Computed values

| Crystal | Symmetry | Theory | Remark | E$_{form}$ [eV/atom] |
|---|---|---|---|---|
| PbCdSSe | R3m, rhombohedral | vdW-DF-C09 | - | -0.61 |
| Ag5BiMnO6 | P-31c | PBE+U | - | -0.94 |
| Na$_4$BaN$_2$ (sodium barium nitride) | I4$_1$/amd, tetragonal | PBE | - | 0.12 |
| GeAs$_2$STe$_3$ | Imm2, orthorhombic | SevenNet-0 (machine-learned potential) | doubtful: it relaxed to a cell whose proportions differ from the given one's by over 8% | 0.04 |
| CsAuCuCl3 | Ama2 | PBE | - | -0.87 |
| Ga3B3N4P2 | P3m1 | MACE-MPA-0 (machine-learned potential) | doubtful: it includes the strain energy of another functional's geometry | 0.13 |
| Sr$_2$GaTaN$_4$ (strontium gallium tantalum nitride) | P4mm, tetragonal | vdW-DF-C09 | doubtful: it includes the strain energy of another functional's geometry | -1.28 |
| HfTaC$_2$ (hafnium tantalum carbide) | R3m, rhombohedral | PET-OMAD-S (machine-learned potential) | - | -0.19 |